r2SCAN, for the best-conducting or the mean polarisation run on Ti2Nb3W5Si8N22 (P-6m2) (remark: above a zero of ε1 at 0.30 eV that is too damped to count) finished: energy of the lowest plasmon for the best-conducting or the mean polarisation = 16.70 eV
r2SCAN, for the best-conducting or the mean polarisation run on tetragonal ordered Mg2.5Zn0.5Ga (I4/mcm, no. 140) finished: energy of the lowest plasmon for the best-conducting or the mean polarisation = 12.42 eV
r2SCAN+rVV10, for the best-conducting or the mean polarisation run on cubic Na3In5F12 (Im-3, no. 204), wavelength: 633, thickness: 10 finished: energy of the lowest plasmon for the best-conducting or the mean polarisation = 2.13 eV
r2SCAN, for the best-conducting or the mean polarisation run on Y2HfN3 (Immm) finished: energy of the lowest plasmon for the best-conducting or the mean polarisation = 2.09 eV
r2SCAN, for the best-conducting or the mean polarisation run on orthorhombic Sc2HfN3 (Immm, no. 71) finished: energy of the lowest plasmon for the best-conducting or the mean polarisation = 2.11 eV
r2SCAN, for the best-conducting or the mean polarisation run on Ba2TiMoO6 (Fm-3m) finished: energy of the lowest plasmon for the best-conducting or the mean polarisation = 0.80 eV
PBEsol, for the best-conducting or the mean polarisation run on LaTe (P-6m2), wavelength: 633, thickness: 10 finished: energy of the lowest plasmon for the best-conducting or the mean polarisation = 0.63 eV, photon energy at which transitions between bands give an ε2 of 1 for the best-conducting or the mean polarisation = 0.62 eV
r2SCAN, for the best-conducting or the mean polarisation run on LiCd2 (P6222) finished: energy of the lowest plasmon for the best-conducting or the mean polarisation = 8.31 eV
r2SCAN, for the best-conducting or the mean polarisation run on rhombohedral Sc20Zr7N26 (R-3m, no. 166) finished: energy of the lowest plasmon for the best-conducting or the mean polarisation = 2.00 eV
r2SCAN, for the best-conducting or the mean polarisation run on Cu4SiPS4 (I-4) (remark: above a zero of ε1 at 1.11 eV that is too damped to count) finished: energy of the lowest plasmon for the best-conducting or the mean polarisation = 18.94 eV
r2SCAN+rVV10, for the best-conducting or the mean polarisation run on CaIn2Se3 (P-3m1) (remark: above a zero of ε1 at 0.24 eV that is too damped to count) finished: energy of the lowest plasmon for the best-conducting or the mean polarisation = 1.49 eV
r2SCAN, for the best-conducting or the mean polarisation run on Ga9ON7 (P3m1) (remark: above a zero of ε1 at 1.19 eV that is too damped to count) finished: energy of the lowest plasmon for the best-conducting or the mean polarisation = 18.36 eV
r2SCAN, for the best-conducting or the mean polarisation run on cubic DyNi4Cd (F-43m, no. 216) (remark: above a zero of ε1 at 0.43 eV that is too damped to count) finished: energy of the lowest plasmon for the best-conducting or the mean polarisation = 8.99 eV
r2SCAN+rVV10, for the best-conducting or the mean polarisation run on hexagonal Tl3TaS2 (P-6m2, no. 187) (remark: above a zero of ε1 at 4.49 eV that is too damped to count) finished: energy of the lowest plasmon for the best-conducting or the mean polarisation = 10.53 eV
r2SCAN, for the best-conducting or the mean polarisation run on monoclinic Cu2MgS3 (Cc, no. 9) finished: energy of the lowest plasmon for the best-conducting or the mean polarisation = 2.32 eV
r2SCAN, for the best-conducting or the mean polarisation run on cubic CaLa3Te4 (Pm-3m, no. 221) (remark: above a zero of ε1 at 1.66 eV that is too damped to count) finished: energy of the lowest plasmon for the best-conducting or the mean polarisation = 9.99 eV
r2SCAN+rVV10, for the best-conducting or the mean polarisation run on B2 YSb (remark: above a zero of ε1 at 1.56 eV that is too damped to count) finished: energy of the lowest plasmon for the best-conducting or the mean polarisation = 15.35 eV
r2SCAN, for the best-conducting or the mean polarisation run on monoclinic TiTa3S8 (P2/m, no. 10) (remark: above a zero of ε1 at 2.76 eV that is too damped to count) finished: energy of the lowest plasmon for the best-conducting or the mean polarisation = 21.82 eV
r2SCAN+rVV10, for the best-conducting or the mean polarisation run on rhombohedral La8Mg2P3S6 (R-3m, no. 166) finished: energy of the lowest plasmon for the best-conducting or the mean polarisation = 1.93 eV
r2SCAN, for the best-conducting or the mean polarisation run on CaY2Te3 (Immm) finished: energy of the lowest plasmon for the best-conducting or the mean polarisation = 1.81 eV
r2SCAN, for the best-conducting or the mean polarisation run on rhombohedral Mg4Ti7VO16 (R-3m, no. 166), wavelength: 633, thickness: 10 (remark: above a zero of ε1 at 0.42 eV that is too damped to count) finished: energy of the lowest plasmon for the best-conducting or the mean polarisation = 2.08 eV
r2SCAN, for the best-conducting or the mean polarisation run on trigonal Ni3GeSi5 (P3m1, no. 156) (remark: above a zero of ε1 at 1.50 eV that is too damped to count) finished: energy of the lowest plasmon for the best-conducting or the mean polarisation = 19.79 eV
PBEsol, for the best-conducting or the mean polarisation run on cubic Mg4Pd5Sn4 (P-43m, no. 215), wavelength: 633, thickness: 10 finished: energy of the lowest plasmon for the best-conducting or the mean polarisation = 2.39 eV
r2SCAN, for the best-conducting or the mean polarisation run on cubic LiCd3 (Pm-3m, no. 221) finished: energy of the lowest plasmon for the best-conducting or the mean polarisation = 8.34 eV